YMg₁₄Cu (space group P-6m2) was studied in DFT-r2SCAN, where its formation energy from the elements equals 0.03 eV atom⁻¹.

Within DFT-r2SCAN, Zr3Mn2Rh (space group P4/mmm) is found to have a formation energy from the elements of -0.29 eV atom⁻¹.

Within DFT-r2SCAN, Pd₂IrTe₂ (space group Ibam) is found to have a formation energy from the elements of -0.26 eV atom⁻¹.

Within DFT-r2SCAN, Ca₂MgZn₂ (space group Cmmm) is found to have a formation energy from the elements of -0.21 eV atom⁻¹.

Within r²SCAN+rVV10, Ga₂BiSb (space group P-4m2) is found to have a formation energy from the elements of -0.10 eV atom⁻¹.

Within DFT-r2SCAN, RhIrAl₂ (space group Fm-3m) is found to have a formation energy from the elements of -1.11 eV atom⁻¹.

Within r²SCAN+rVV10, PaAt₄ (space group C2/m) is found to have a formation energy from the elements of -0.82 eV atom⁻¹.

Y₃Co₃Si₇ (space group Amm2) was studied in DFT-r2SCAN, where its formation energy from the elements equals -0.69 eV atom⁻¹.

Within DFT-r2SCAN, HfCoRhZn (space group F-43m) is found to have a formation energy from the elements of -0.53 eV atom⁻¹.

Rb₂TlErF₆ (space group P2₁/c) was studied in DFT-r2SCAN, where its formation energy from the elements equals -3.37 eV atom⁻¹.

LaSc₂Ga₃ (space group P4/mmm) was studied in DFT-r2SCAN, where its formation energy from the elements equals -0.63 eV atom⁻¹.

Within DFT-r2SCAN, La₆Mg₂₃S (space group Fm-3m) is found to have a formation energy from the elements of -0.29 eV atom⁻¹.